First-principles data

* Bi3AuO6 (P2/m): r2SCAN enthalpy of formation -1.05 eV/atom
* Sc3HfAg4 (I4/mmm), I4/mmm order with 50% unlike pairs: PBEsol enthalpy of formation -0.20 eV/atom
* CuCo3Ti2 (R-3m): LAK (remark: doubtful: it includes the strain energy of another functional's geometry) enthalpy of formation -0.08 eV/atom
* BiAg2KCl6 (R-3): PBEsol enthalpy of formation -0.99 eV/atom
* AlFe3Mn2 (P4/mmm): PET-OMat-S (machine-learned potential) enthalpy of formation -0.10 eV/atom
* Tl2GaFe3 (P4/mmm): HSE06 (remark: doubtful: it includes the strain energy of another functional's geometry) enthalpy of formation 0.47 eV/atom
* CoCs2SeSF (Cm): PBEsol (remark: doubtful: it relaxed to a cell whose proportions differ from the given one's by over 8%) enthalpy of formation -1.25 eV/atom
* InCo2Mg (P4/mmm): PBEsol enthalpy of formation 0.10 eV/atom
* Co8Hf (I4/mmm), ferromagnetic configuration: TM (remark: doubtful: it includes the strain energy of another functional's geometry) enthalpy of formation -0.05 eV/atom
* SnSbAs2 (R3m): HSE06 (remark: doubtful: it includes the strain energy of another functional's geometry) enthalpy of formation 0.10 eV/atom
* Lu3NbO7 (Cmcm): HSE06 (remark: doubtful: it includes the strain energy of another functional's geometry) enthalpy of formation -3.40 eV/atom
* Ag3Mg5 (Cmmm): LAK (remark: doubtful: it includes the strain energy of another functional's geometry) enthalpy of formation -0.07 eV/atom